{"formula": "wurtzite zinc(II) sulfide", "xc": "revPBE", "lattice constant a [Å]": 3.881, "lattice constant c [Å]": 6.358, "measured": "a = 3.82, c = 6.25 Å (wurtzite)"}
{"formula": "WB4", "sg": "P63/mmc", "xc": "revTPSS", "lattice constant a [Å]": 2.930, "lattice constant c [Å]": 10.970}